{"compound": "Sr₂CN₂BrI", "space_group": "Cm", "method": "PBEsol", "static dielectric constant": 7.9}
{"compound": "PTaO₄", "space_group": "Amm2", "method": "r2SCAN", "static dielectric constant": 25.2}